Q: What does SevenNet-l3i5 (machine-learned potential) give for S1 Zr1 (No. 129) (-2.25% biaxial strain in the (001) plane)?
A: The strain energy Es is 15.87 meV atom⁻¹ and the ⟨σ∥⟩ (tension positive) is -6.457 GPa.